TiVO3 (R-3), N substituting for O, 1 in 24 by HSE06 => theoretical HOMO-LUMO energy gap ΔEHL 0.782 eV, total spin moment per cell 1 μB, largest atomic spin magnetic moment 2.412 μB
CdSn7O8 (Amm2) by optB88-vdW => theoretical HOMO-LUMO energy gap ΔEHL 0.045 eV
GaAl₇As₄Sb₄ (No. 146), neutral Ga_As center (next to 3 Al and 1 Ga), 32-atom simulation cell by LDA => theoretical HOMO-LUMO energy gap ΔEHL 0.000 eV, theoretical largest energy gap near the Fermi level 0.210 eV
InGaAl₄Sb₆ (No. 1), neutral Sb_Al center (site 2 of 4), 24-atom simulation cell by LDA => theoretical HOMO-LUMO energy gap ΔEHL 0.000 eV
Pb₃Sn₃Se₂Te₄ (No. 12), In_Sn center (site 2 of 2), 16.7% In doping by HSE06 => theoretical HOMO-LUMO energy gap ΔEHL 0.000 eV
CaLaAuSn (No. 216), neutral Au_La center, 32-atom simulation cell by HSE06 => theoretical HOMO-LUMO energy gap ΔEHL 0.000 eV
Nb4AsP3 (Pc) by HSE06 (remark: doubtful) => theoretical HOMO-LUMO energy gap ΔEHL 0.290 eV
double perovskite Sr₂AlNbO₆, Sn_Nb center, on 1 of 4 sublattice sites by LC-ωPBE => theoretical HOMO-LUMO energy gap ΔEHL 0.000 eV